DFT results

HI* on CH2CHCHCH2-precovered Ru(0001), 2.0 CH2CHCHCH2 nm⁻², 1.02 nm² surface supercell / rev-vdW-DF2 (remark: this method missed its lab check on clean surfaces; an adsorbed state may be short-lived) / change in adsorption energy from the clean surface (positive if weaker) 0.06 eV